When Ga4Se3S [P3m1] is calculated with PBE0@PBE, the theoretical widest gap in the density of states around EF is 2.435 eV and the theoretical E_LUMO − E_HOMO is 2.435 eV.

We ran HSE06@PBE on a neutral oxygen vacancy (V_O) (site 2 of 2) in YIn2AlO6 [R3] (40 atoms per supercell) and found that its theoretical widest gap in the density of states around EF is 2.628 eV and its theoretical E_LUMO − E_HOMO is 2.628 eV.